Calculated properties

Q: What does DFT (r2SCAN) give for TaV5Cr6 (Cmmm)?
A: The local magnetic moment on Ta is -0.18 Bohr magnetons.

Q: What does DFT (r2SCAN) give for BaMg2ZnGa (I4mm)?
A: The real part ε1 of the complex permittivity for 633 nm light is -7.2 and the imaginary relative permittivity (2nk) at 633 nm is 20.

Task: estimate the DFT (r2SCAN) result for Dy2AlGe2 (P4/mbm).
Answer: density of electronic states at εF 0.32 per eV per atom

Task: estimate the r2SCAN+rVV10 result for Tl3Ac2BiS6 (C2/m).
Answer: principal component of the electric field gradient at the bismuth site -5.45 ×10²¹ V/m², ηQ(Bi) 0.77, abs(CQ) for Bi 55.6 MHz, maximum bismuth nuclear quadrupole resonance (NQR) frequency 8.81 MHz, principal component of the electric field gradient at the actinium site 15.1 ×10²¹ V/m² and ηQ(Ac) 0.14

Task: estimate the DFT (r2SCAN) result for Na3NpTi2S6 (C2/m).
Answer: n(Np 6d) per atom summed over filled states 2.3, n(Np 5f) per atom summed over filled states 4.1, occupied Np 5f band centre relative to EF -1.30 eV, n(Ti 3d) per atom summed over filled states 2.6, occupied Ti 3d band centre relative to EF -2.67 eV and n(S 3p) per atom summed over filled states 4.8

Task: estimate the DFT (r2SCAN) result for HfTiRh2 (P4/mmm).
Answer: average Bader volume of Hf 13.9 Å³, average Bader volume of Ti 9.2 Å³ and average Bader volume of Rh 20.2 Å³

Q: What does DFT (r2SCAN) give for Ba2Cu5Si4 (C2/m)?
A: The E_f is -0.27 eV/atom.

Q: What does DFT (r2SCAN) give for Sc3CoAl3Ge2 (P-62m)?
A: The ε2^inter(0.5 eV) is 8.9, the ε2^inter(0.75 eV) is 6.4, the ε2^inter(1 eV) is 14, the ε2^inter(1.25 eV) is 23, the ε2^inter(1.5 eV) is 23 and the ε2^inter(2 eV) is 20.